Simulation summary

formula  system  method  remark  transition-state energy relative to the adsorbed products [eV]
α-cristobalite SiO2(101) surface with 4.9 single silanol groups/nm²  reaction Sn-O-H* + SiMe3(NMe2) → Sn-O-SiMe3* + HNMe2 (next cycle's ligand exchange; following O-H* + SnCl4 → O-SnCl3* + HCl and then O-SnCl3* + H2O → O-SnCl2(OH)* + HCl and then O-SnCl2(OH)* + H2O → O-SnCl(OH)2* + HCl and then O-SnCl(OH)2* + H2O → O-Sn(OH)3* + HCl; the grafted Sn is bonded to one O and one OH of the surface), cell area 1.63 nm²  rev-vdW-DF2//r2SCAN+rVV10  r2SCAN+rVV10 missed its lab check on barriers; a barrierless path may exist; a higher saddle may lie on the way; the reference surface relaxed to a lower form; the saddle covers only a later part of the step; the saddle covers only part of the step; the starting fragment isn't quite the equation's  0.69